| compound | space group | case | method | remark | lattice thermal conductivity along the b axis at 600 K from the Boltzmann transport equation with a machine-learning potential [W/m·K] | κph ∥ c (600 K, BTE, ML potential) [W/m·K] |
|---|---|---|---|---|---|---|
| CrFe3Si4 | R3, #146 | temperature: 600 | Boltzmann equation in PET-OMat, on a structure that the potential relaxed and DFT didn't | without scattering by electrons or spins; metallic, and in good metals electrons carry most of the heat; the lattice part leaves out scattering by electrons, so may be too high | 6.23 | 6.32 |